Sc1 Si1 Te3 (#162)
functional: rev-vdW-DF2
C13: 11.14 GPa
C33: 30.35 GPa
C44: 11.43 GPa
Poisson's ratio (Voigt–Reuss–Hill average): 0.229

Mg1 S4 Te1 Zn4 (#160)
functional: GGA-PBEsol
C13: 40.27 GPa
C33: 119.6 GPa
C44: 21.85 GPa
Poisson's ratio (Voigt–Reuss–Hill average): 0.319
polycrystalline longitudinal sound velocity: 4.934 km s⁻¹
vt (polycrystal): 2.545 km s⁻¹

Cd1 K1 Na1 S4 Sn1 (#82)
functional: GGA-PBEsol
C13: 20.89 GPa
C33: 20.83 GPa
C44: 12.17 GPa
Poisson's ratio (Voigt–Reuss–Hill average): 0.333
polycrystalline longitudinal sound velocity: 3.449 km s⁻¹
vt (polycrystal): 1.727 km s⁻¹

Cu1 O6 Ru1 Sr2 (#87)
functional: GGA-PBEsol
C13: 108.4 GPa
C33: 149.7 GPa
C44: 40.71 GPa
maximum site-projected spin moment: 0.995 Bohr magnetons
Poisson's ratio (Voigt–Reuss–Hill average): 0.330
polycrystalline longitudinal sound velocity: 5.796 km s⁻¹

Mo2 Nb1 Ta1 (#123)
functional: GGA-PBEsol
C13: 153.2 GPa
C33: 412.5 GPa
C44: 66.67 GPa
Poisson's ratio (Voigt–Reuss–Hill average): 0.337
polycrystalline longitudinal sound velocity: 5.484 km s⁻¹
vt (polycrystal): 2.720 km s⁻¹

Co2 Pd1 Pt1 (#123)
functional: GGA-PBEsol
C13: 171.8 GPa
C33: 320.7 GPa
C44: 143.4 GPa
maximum site-projected spin moment: 1.921 Bohr magnetons
Poisson's ratio (Voigt–Reuss–Hill average): 0.287
polycrystalline longitudinal sound velocity: 5.329 km s⁻¹

Co4 Pd1 (#166)
functional: GGA-PBEsol
C13: 131.2 GPa
C33: 417.2 GPa
C44: 89.18 GPa
maximum site-projected spin moment: 1.777 Bohr magnetons
Poisson's ratio (Voigt–Reuss–Hill average): 0.296
polycrystalline longitudinal sound velocity: 6.101 km s⁻¹

Mg2 Rh1 Sr1 (#160)
functional: GGA-PBEsol
C13: 22.60 GPa
C33: 49.42 GPa
C44: 16.34 GPa
Poisson's ratio (Voigt–Reuss–Hill average): 0.315
polycrystalline longitudinal sound velocity: 3.966 km s⁻¹
vt (polycrystal): 2.060 km s⁻¹

Ca1 Ga2 N4 Si1 (#121)
functional: GGA-PBEsol
C13: 140.8 GPa
C33: 133.3 GPa
C44: 124.0 GPa
Poisson's ratio (Voigt–Reuss–Hill average): 0.302
polycrystalline longitudinal sound velocity: 7.216 km s⁻¹
vt (polycrystal): 3.844 km s⁻¹

Cr1 O4 Sc1 (#141)
functional: GGA-PBEsol
C13: 113.8 GPa
C33: 314.5 GPa
C44: 43.91 GPa
maximum site-projected spin moment: 0.764 Bohr magnetons
Poisson's ratio (Voigt–Reuss–Hill average): 0.355
polycrystalline longitudinal sound velocity: 7.640 km s⁻¹

F9 Mn1 Ti2 (#164)
functional: GGA-PBEsol
C13: 79.31 GPa
C33: 115.7 GPa
C44: 59.93 GPa
maximum site-projected spin moment: 4.292 Bohr magnetons
Poisson's ratio (Voigt–Reuss–Hill average): 0.333

Co2 Ni1 Ru1 (#123)
functional: GGA-PBEsol
C13: 186.9 GPa
C33: 336.6 GPa
C44: 163.3 GPa
maximum site-projected spin moment: 1.244 Bohr magnetons
Poisson's ratio (Voigt–Reuss–Hill average): 0.275

zirconium(IV) molybdate (#164)
functional: r²SCAN+D3(BJ)
C13: 25.04 GPa
C33: 11.93 GPa

Li1 Na1 O2 (#187)
functional: GGA-PBEsol
C13: -8.92 GPa
C33: 150.5 GPa
C44: -20.17 GPa
enthalpy of mixing ΔH_mix from the P-6m2 end members LiO and NaO: 182.6 meV atom⁻¹

Cu1 Fe3 Sc2 (#194)
functional: GGA-PBEsol
C13: 81.29 GPa
C33: 240.2 GPa
C44: 50.77 GPa
maximum site-projected spin moment: 1.625 Bohr magnetons
Poisson's ratio (Voigt–Reuss–Hill average): 0.309
polycrystalline longitudinal sound velocity: 5.659 km s⁻¹

Hf1 P2 Sc1 (#166)
functional: GGA-PBEsol
C13: 90.01 GPa
C33: 199.0 GPa
C44: 108.5 GPa
Poisson's ratio (Voigt–Reuss–Hill average): 0.239
polycrystalline longitudinal sound velocity: 5.905 km s⁻¹
vt (polycrystal): 3.458 km s⁻¹

Ga3 Nb1 Ti4 (#140)
functional: GGA-PBEsol
C13: 74.09 GPa
C33: 243.4 GPa
C44: 45.77 GPa
maximum site-projected spin moment: 0.194 Bohr magnetons
Poisson's ratio (Voigt–Reuss–Hill average): 0.284
polycrystalline longitudinal sound velocity: 5.992 km s⁻¹

Ag2 Pt1 Y1 (#139)
functional: GGA-PBEsol
C13: 90.19 GPa
C33: 158.9 GPa
C44: 53.18 GPa
Poisson's ratio (Voigt–Reuss–Hill average): 0.356
polycrystalline longitudinal sound velocity: 3.909 km s⁻¹
vt (polycrystal): 1.848 km s⁻¹

Ge2 Mn1 Ni1 Y1 (#119)
functional: GGA-PBEsol
C13: 85.70 GPa
C33: 183.6 GPa
C44: 63.55 GPa
maximum site-projected spin moment: 2.725 Bohr magnetons
Poisson's ratio (Voigt–Reuss–Hill average): 0.289
polycrystalline longitudinal sound velocity: 4.992 km s⁻¹

Mn2Fe4Pt3Ni3 (P4mm)
functional: GGA-PBEsol
C13: 163.9 GPa
C33: 293.8 GPa
C44: 121.6 GPa
Poisson's ratio (Voigt–Reuss–Hill average): 0.296

Al1 B5 Ga2 N8 (#160)
functional: GGA-PBEsol
C13: 105.6 GPa
C33: 755.7 GPa
C44: 137.8 GPa
Poisson's ratio (Voigt–Reuss–Hill average): 0.241
Vickers hardness HV from an empirical formula: 25.86 GPa

Ba3FeNb2O9 (P-3m1)
functional: GGA-PBEsol
C13: 95.05 GPa
C33: 277.6 GPa
C44: 74.30 GPa
maximum zone-centre vibrational frequency of the computational cell: 735.2 cm⁻¹
maximum site-projected spin moment: 3.588 Bohr magnetons
Poisson's ratio (Voigt–Reuss–Hill average): 0.279

Ir1 Ni1 O4 (#109)
functional: GGA-PBEsol
C13: 186.3 GPa
C33: 319.4 GPa
C44: 98.65 GPa
maximum site-projected spin moment: 0.543 Bohr magnetons
Poisson's ratio (Voigt–Reuss–Hill average): 0.404
polycrystalline longitudinal sound velocity: 5.798 km s⁻¹

Mn3Fe4Pd3Ni4 (P4mm)
functional: r²SCAN
C13: 146.2 GPa
C33: 220.9 GPa
C44: 81.75 GPa
maximum site-projected spin moment: 4.132 Bohr magnetons
Poisson's ratio (Voigt–Reuss–Hill average): 0.335

Ag1 F6 Ru1 (#163)
functional: r²SCAN
C13: 13.63 GPa
C33: 26.74 GPa
C44: 12.16 GPa
maximum site-projected spin moment: 1.789 Bohr magnetons
Poisson's ratio (Voigt–Reuss–Hill average): 0.324

Co4 Pd3 (#156)
functional: GGA-PBEsol
C13: 135.7 GPa
C33: 379.4 GPa
C44: 69.93 GPa
maximum site-projected spin moment: 1.975 Bohr magnetons
Poisson's ratio (Voigt–Reuss–Hill average): 0.321

Ir1 Ni3 Pt3 (#148)
functional: GGA-PBEsol
C13: 174.3 GPa
C33: 437.7 GPa
C44: 94.81 GPa
maximum site-projected spin moment: 0.405 Bohr magnetons
Poisson's ratio (Voigt–Reuss–Hill average): 0.329
polycrystalline longitudinal sound velocity: 4.821 km s⁻¹

As1 Bi1 Li2 Mg2 (#115)
functional: LDA
C13: 25.58 GPa
C33: 80.81 GPa
C44: 32.69 GPa
Poisson's ratio (Voigt–Reuss–Hill average): 0.215

Be1 Br4 Cu2 (#121)
functional: GGA-PBEsol
C13: 26.91 GPa
C33: 45.21 GPa
C44: 20.95 GPa
Poisson's ratio (Voigt–Reuss–Hill average): 0.302
polycrystalline longitudinal sound velocity: 3.175 km s⁻¹
vt (polycrystal): 1.690 km s⁻¹

Mn5 Si1 (#123)
functional: GGA-PBEsol
C13: 226.2 GPa
C33: 345.2 GPa
C44: 183.0 GPa
maximum site-projected spin moment: 1.019 Bohr magnetons
Poisson's ratio (Voigt–Reuss–Hill average): 0.293
polycrystalline longitudinal sound velocity: 7.426 km s⁻¹

La2 Mg1 Y1 (#99)
functional: GGA-PBEsol
C13: 28.82 GPa
C33: 41.81 GPa
C44: 34.92 GPa
Poisson's ratio (Voigt–Reuss–Hill average): 0.237
polycrystalline longitudinal sound velocity: 3.416 km s⁻¹
vt (polycrystal): 2.006 km s⁻¹

BaBePH (P3m1)
functional: GGA-PBEsol
C13: 37.04 GPa
C33: 108.8 GPa
C44: 55.36 GPa
Poisson's ratio (Voigt–Reuss–Hill average): 0.200
polycrystalline longitudinal sound velocity: 5.381 km s⁻¹
vt (polycrystal): 3.296 km s⁻¹